- cubic Sr3AlO (Pm-3m, #221), using the Sr3InO cell parameters: r2SCAN mean distance to the nearest neighbour 2.819 Å, mean distance from the Al site to its 12 nearest neighbours 3.682 Å
- orthorhombic RuGe2 (Pnnm, #58), using the PtGe2 cell parameters: r2SCAN mean distance to the nearest neighbour 2.363 Å, mean distance from the Ru site to its 6 nearest neighbours 2.383 Å
- HfV5 (Cmmm), on the lattice of NbV5: PBEsol mean distance to the nearest neighbour 2.503 Å, mean distance from the Hf site to its 14 nearest neighbours 2.837 Å
- tetragonal CsKS (P42/mmc, #131), using the CsRbS cell parameters: HSE06 mean distance to the nearest neighbour 3.463 Å, mean distance from the K site to its 4 nearest neighbours 3.463 Å
- α-Bi2SeO5 (Aem2), +1.6% uniaxial strain along [001], other dimensions held: r2SCAN+D3(BJ) mean distance to the nearest neighbour 1.929 Å, shortest distance from Bi to its first shell of neighbours 2.062 Å, longest distance from Bi to its first shell of neighbours 2.258 Å
- cubic Y6AlGaN2 (Fm-3m, #225), +4.5% shear deformation between [110] and [001]: r2SCAN mean distance to the nearest neighbour 2.563 Å, shortest distance from Ga to its first shell of neighbours 3.308 Å, longest distance from Ga to its first shell of neighbours 3.415 Å
- MgRh2Zn (Fm-3m), on the lattice of MgRh2Si: r2SCAN mean distance to the nearest neighbour 2.577 Å, mean distance from the Zn site to its 8 nearest neighbours 2.577 Å
- trigonal RbKSeS (P3m1, #156), using the CsKSeS cell parameters: HSE06 mean distance to the nearest neighbour 2.860 Å, mean distance from the Rb site to its 6 nearest neighbours 3.679 Å
- SnGe (Imm2), +2.25% shear strain between [010] and [100]: r2SCAN mean distance to the nearest neighbour 2.568 Å, shortest distance from Ge to its first shell of neighbours 2.489 Å, longest distance from Ge to its first shell of neighbours 2.684 Å
- tetragonal ZrPtGe2 (P4/nmm, #129), using the ZrCoGe2 cell parameters: r2SCAN mean distance to the nearest neighbour 2.645 Å, mean distance from the Pt site to its 4 nearest neighbours 2.583 Å
- monoclinic Ag3TiF7 (Cm, #8), using the Ag3HfF7 cell parameters: r2SCAN (remark: doubtful: two programs disagree under PBEsol) mean distance to the nearest neighbour 2.059 Å
- rhombohedral CsSrF3 (cesium strontium fluoride) (R3c, #161), using the CsBaF3 cell parameters: r2SCAN mean distance to the nearest neighbour 2.652 Å, mean distance from the Sr site to its 6 nearest neighbours 2.498 Å
- rhombohedral Ba2RhPd (R3m, #160), uniaxial ε_[1-100] = +2.25%, ε⊥ = 0: r2SCAN mean distance to the nearest neighbour 2.948 Å, shortest distance from Ba to its first shell of neighbours 3.280 Å, longest distance from Ba to its first shell of neighbours 3.346 Å
- fcc iridium (Fm-3m, #225), uniaxial ε_[111] = -2.25%, ε⊥ = 0: r2SCAN mean distance to the nearest neighbour 2.678 Å, shortest distance from Ir to its first shell of neighbours 2.678 Å, longest distance from Ir to its first shell of neighbours 2.719 Å
- orthorhombic BaSrZn4In2Ga2 (Amm2, #38), using the BaSrMg4In2Ga2 cell parameters: r2SCAN mean distance to the nearest neighbour 2.891 Å, mean distance from the Zn site to its 8 nearest neighbours 3.031 Å
- tetragonal Rb2GeF2Cl4 (I4/mmm, #139), using the Cs2GeF2Cl4 cell parameters: r2SCAN mean distance to the nearest neighbour 2.426 Å, mean distance from the Rb site to its 12 nearest neighbours 3.595 Å